With r²SCAN, we obtain for monoclinic Sr2IrSi2 [C2/m] a real permittivity ε′ at 633 nm of 3.8 and an imaginary part of the relative permittivity at 633 nm of 12.
Calculations on orthorhombic La2Ag3Al5 [Ibam] with r²SCAN yield a real permittivity ε′ at 633 nm of 1.2 and an imaginary part of the relative permittivity at 633 nm of 18.
Calculations on BaLa2Ni4Ga2 [C2/m] with r²SCAN yield a real permittivity ε′ at 633 nm of -0.83 and an imaginary part of the relative permittivity at 633 nm of 18.
Calculations on orthorhombic Sc3Pt [Pnma] with r²SCAN yield a real permittivity ε′ at 633 nm of -1.6 and an imaginary part of the relative permittivity at 633 nm of 20.
Calculations on PaAs [Fm-3m] with r²SCAN yield a real permittivity ε′ at 633 nm of 3.7 and an imaginary part of the relative permittivity at 633 nm of 5.5.
Calculations on cubic Ba2IrAuZn6 [Fm-3m] with r²SCAN yield a real permittivity ε′ at 633 nm of 13 and an imaginary part of the relative permittivity at 633 nm of 12.
Calculations on orthorhombic TeSe [Pmmn] with r2SCAN+rVV10 yield a real permittivity ε′ at 633 nm of 4.6 and an imaginary part of the relative permittivity at 633 nm of 7.4.
With r²SCAN, we obtain for monoclinic Mg3InGa [P2_1/m] a real permittivity ε′ at 633 nm of -34 and an imaginary part of the relative permittivity at 633 nm of 23.
Calculations on Sc3MgCu2 [P4/mmm] with r²SCAN yield a real permittivity ε′ at 633 nm of -5.5 and an imaginary part of the relative permittivity at 633 nm of 12.
Calculations on hexagonal YAu4Zn6 [P-6m2] with r²SCAN yield a real permittivity ε′ at 633 nm of -17 and an imaginary part of the relative permittivity at 633 nm of 19.
With r²SCAN, we obtain for Fe5Ir3 [Cmmm] a real permittivity ε′ at 633 nm of 2.8 and an imaginary part of the relative permittivity at 633 nm of 21.
With r2SCAN+rVV10, we obtain for orthorhombic SrSb2 [Pnma] a real permittivity ε′ at 633 nm of 13 and an imaginary part of the relative permittivity at 633 nm of 18.
With r²SCAN, we obtain for tetragonal LaPt2SnSb [P4/nmm] a real permittivity ε′ at 633 nm of 2.9 and an imaginary part of the relative permittivity at 633 nm of 15.
Calculations on monoclinic Y5AsSe5 [C2/m] with r2SCAN+rVV10 yield a real permittivity ε′ at 633 nm of 2.9 and an imaginary part of the relative permittivity at 633 nm of 0.89.
Calculations on cubic TiNiCu2 [F-43m] with r²SCAN yield a real permittivity ε′ at 633 nm of -2.0 and an imaginary part of the relative permittivity at 633 nm of 29.
Calculations on orthorhombic YNi5B2 [Immm] with r²SCAN yield a real permittivity ε′ at 633 nm of -9.1 and an imaginary part of the relative permittivity at 633 nm of 23.
With r²SCAN, we obtain for orthorhombic BaIn6 [Cmcm] a real permittivity ε′ at 633 nm of -8.6 and an imaginary part of the relative permittivity at 633 nm of 31.
With r²SCAN, we obtain for Sc2Pt4GaAl [P4/mmm] a real permittivity ε′ at 633 nm of -9.0 and an imaginary part of the relative permittivity at 633 nm of 5.5.
With r²SCAN, we obtain for tetragonal La2Pt2Zn [P4/mbm] a real permittivity ε′ at 633 nm of -3.7 and an imaginary part of the relative permittivity at 633 nm of 14.
Calculations on cubic BaSrZnIn [F-43m] with r²SCAN yield a real permittivity ε′ at 633 nm of -6.0 and an imaginary part of the relative permittivity at 633 nm of 16.
With r²SCAN, we obtain for SrZn2SnGe [I4mm] a real permittivity ε′ at 633 nm of 5.5 and an imaginary part of the relative permittivity at 633 nm of 25.
Calculations on hexagonal La2YAg6 [P6/mmm] with r²SCAN yield a real permittivity ε′ at 633 nm of -10 and an imaginary part of the relative permittivity at 633 nm of 8.9.
With r2SCAN+rVV10, we obtain for orthorhombic La4C2Cl5 [Immm] a real permittivity ε′ at 633 nm of 7.3 and an imaginary part of the relative permittivity at 633 nm of 2.7.
With r²SCAN, we obtain for orthorhombic SrMg5Sn2 [Immm] a real permittivity ε′ at 633 nm of 5.8 and an imaginary part of the relative permittivity at 633 nm of 29.